{"compound": "CsCl-type MgPd", "space_group": "Pm-3m, No. 221", "method": "the RPA on formation and cohesion (on r2SCAN's orbitals)", "atomisation energy per atom within the random phase approximation (RPA) [eV per atom]": 3.21, "random-phase-approximation (RPA) formation energy [eV per atom]": -0.74}